Ag2HgGeTe4 in I-4 by Boltzmann transport with scattering in proportion to the density of states (r2SCAN's bands fitted to HSE06's, with spin-orbit coupling) -> S (n-type, 10²⁰ cm⁻³, 300 K, τ ∝ 1/DOS) 41 μV/K, S (p = 10²⁰ cm⁻³, T = 300 K, τ⁻¹ ∝ DOS) 57 μV/K
Ni3Hf7S14 in P-3, temperature: 300, bands: hse06, doping: 20 by Boltzmann transport with scattering in proportion to the density of states (r2SCAN's bands fitted to HSE06's, with spin-orbit coupling) -> S (n-type, 10²⁰ cm⁻³, 300 K, τ ∝ 1/DOS) -83 μV/K, S (p = 10²⁰ cm⁻³, T = 300 K, τ⁻¹ ∝ DOS) 134 μV/K
Sn3Ge in Pna21, temperature: 300, bands: hse06, doping: 20 by Boltzmann transport with scattering in proportion to the density of states (r2SCAN's bands fitted to HSE06's, with spin-orbit coupling) -> S (n-type, 10²⁰ cm⁻³, 300 K, τ ∝ 1/DOS) 5 μV/K, S (p = 10²⁰ cm⁻³, T = 300 K, τ⁻¹ ∝ DOS) 43 μV/K
AgBiTeSe in R3m, temperature: 300, bands: hse06, doping: 20 by Boltzmann transport with scattering in proportion to the density of states (r2SCAN's bands fitted to HSE06's, with spin-orbit coupling) -> S (n-type, 10²⁰ cm⁻³, 300 K, τ ∝ 1/DOS) -25 μV/K, S (p = 10²⁰ cm⁻³, T = 300 K, τ⁻¹ ∝ DOS) 105 μV/K